Computed values

| formula | space group | system | theory | remark | result |
|---|---|---|---|---|---|
| RuCl2(CO)3* + AlCl3* → RuCl(CO)3* + AlCl4* on RuAl(110) (Al/Ru termination) | - | - | harmonic transition-state theory on rev-vdW-DF2 | this method missed its lab check on barriers; a much lower path may exist | log10 k_fwd (s⁻¹ per site, unit coverages) at 200 °C -5.1; log10 k_fwd (s⁻¹ per site, unit coverages) at 300 °C -2.0; log10 k_fwd (s⁻¹ per site, unit coverages) at 400 °C 0.2; log10 of the reverse reaction rate per site in s⁻¹ at unit coverages and 300 °C -3.0 |
| Sn at a Σ = 5 (001) twist boundary in fcc Ir | - | one solute atom per 0.74 nm² | r²SCAN | only its sign was checked against measurements | effect of solute on work of separation, per solute atom, Rice-Wang (positive = cohesion-enhancing, negative = embrittling), ground-state solute site on either fracture surface -2.09 eV; solute-induced change in work of separation, with the solute at its most stable site on either fracture surface -0.45 J/m2 |
| SiO2(101) (α-cristobalite, 4.9 single silanols/nm²) | - | reaction O-Ta(NMe2)3(OH)* + H2O → O-Ta(NMe2)2(OH)2* + HNMe2 (co-reactant's ligand exchange; following O-H* + Ta(NMe2)5 → O-Ta(NMe2)4* + HNMe2 and then O-Ta(NMe2)4* + H2O → O-Ta(NMe2)3(OH)* + HNMe2; the grafted Ta is bonded to one O of the surface), 1.63 nm² cell | HSE06-D3(BJ)//r²SCAN+rVV10 | r2SCAN+rVV10 missed its lab check on barriers | activation energy E_a measured from the adsorbed state 0.56 eV; ΔE‡ relative to separated reactants -0.37 eV; backward activation energy from the adsorbed product complex 1.09 eV; overall barrier for reaction and desorption, taken as the largest uphill energy difference from any earlier to any later state 0.98 eV |
| hydroxylated α-Al2O3(0001), with 15.3 bridging OH per nm² | - | N atom (bonded to 3 C and Al) of intact adsorbed AlH3(NEtMe2), coverage 0.73 per nm² | r²SCAN ΔSCF on r²SCAN+rVV10 geometries | not checked against measurements | core-level N 1s binding-energy shift (relative to N bonded to 3 C and Al in gaseous AlH3(NEtMe2)) -1.61 eV; initial-state part of the N 1s shift (relative to N bonded to 3 C and Al in gaseous AlH3(NEtMe2)) -0.91 eV; final-state (screening) part of the N 1s shift (relative to N bonded to 3 C and Al in gaseous AlH3(NEtMe2)) -0.70 eV |
| the reaction Ti(N(CH3)2)2Cl2* → Ti(N(CH3)2)2Cl* + Cl* on Si-terminated C54-TiSi2(111) precovered with 13.9 H per nm² | - | 1.36 nm² cell | rev-vdW-DF2 | the surface itself rearranges; may include a further rebuilding of the surface | TS Ti···Cl distance (bond cleavage) 3.46 angstrom; magnitude of the imaginary frequency at the transition state in the rigid-slab approximation 27 1/cm; net Bader charge of the adsorbate at the transition state -0.09 e; ZPE correction to the forward barrier 0.00 eV |
| zinc-blende GaAs | F-43m | O on As's site, charge +1, C3v symmetry, local vibrational mode: the 2nd highest of 2 | PBEsol at r²SCAN's lattice | may lie within the host's longitudinal optical band | harmonic vibrational frequency (64-site supercell, single k-point) 276 1/cm |
| amorphous In-Ga oxide (In:Ga = 2:1) | - | In atom (bonded to 6 O at 2.03 to 2.28 Å), defect-free, quenched sample 8 | r²SCAN with semicore states | such values missed their lab check, which had only other elements; a learned potential made the glass | ¹¹⁵In nuclear quadrupole coupling constant (C_Q) -248 MHz |
| surface-hydroxylated anatase TiO2(001) (4.7 OH_t/nm²) | - | surface O atom (bonded to H and Ti, and to Ti of the adsorbate; donating an H bond to O; 0.1 Å above the adsorbate-free surface's top heavy atom) beside reacted Ti(NMe2)4 (turned into C8H25N4Ti (with H from the slab, on O)), coverage 0.78 per nm² | r²SCAN ΔSCF on r²SCAN+rVV10 geometries | its lab check passed, but had no case like this; the real surface's full reconstruction is left out; other products may be lower | BE(O 1s) relative to E_vac of the surface prior to adsorption (single-line experimental calibration) 536.31 eV; oxygen 1s core-electron binding energy shift (ΔCEBE) from the same level in the substrate 0.66 eV; O 1s initial-state shift vs. the substrate line -0.02 eV; final-state (screening) contribution to the O 1s binding energy shift from the substrate line 0.68 eV |
| clean monoclinic HfO2(001) substrate after Si2H6 adsorption | - | coverage 0.95 per nm², intact | rev-vdW-DF2//r²SCAN+rVV10 | not checked against measurements; the surface is metastable, as it has a lower form; at best metastable, as a reacted form is lower in r2SCAN+rVV10; a bond of the surface opens | E_ad (negative values indicate attraction to the surface) -1.32 eV |
| amorphous In-Ga-Zn oxide (In:Ga:Zn = 3:1:1) | - | Zn atom (neighbours O at 1.94, 2.01 and 2.05 Å; H at 1.64 Å; nearest metal In at 3.10 Å; 1.64 Å from the defect) at an O vacancy with one H 4.0 Å away (charge -1; as H on metal; the missing O was bonded to 2 In and 2 Zn; the metals nearest to the vacant site are Ga at 1.6 Å, In at 1.6 Å, Zn at 2.1 Å, Ga at 3.2 Å and Zn at 3.4 Å) | LAK on r²SCAN geometries | such values missed their lab check; a learned potential made the glass; it may ionize in a larger cell; metals trap two of the electrons, and in HSE06 such forms are almost never as stable as charge +1; the sign means little, as η is near 1 | ⁶⁷Zn C_Q 19.0 MHz; EFG asymmetry parameter η 0.91 |
| cyclo[C(CH3)(SiH2)CHCHCHCH]* dissociating to (MeCp)* + SiH2* on the silicon-terminated HfSi(210) surface (axes b < c < a) | - | - | optB88-vdW//rev-vdW-DF2 | the same calculation in rev-vdW-DF2 missed its lab check | E_a from the adsorbed reactant 0.25 eV |
| Si(111) with one Si-Cl bond per outermost atom, of which 5.2 per nm² are converted to Si-F | - | recoil ejection of SiF from the surface, kick along the outward normal to the group SiF as a whole, which has 3 Si-Si bonds to the surface and whose Si lies 2.06 Å below the highest atom, 1.15 nm² cell at 0 K | r²SCAN | - | mean Si-Si bond length between it and the surface before the kick 2.35 angstrom; Si-F bond length within the group before the kick 1.61 angstrom; sum of Bader charges over the group's atoms prior to recoil -0.09 e |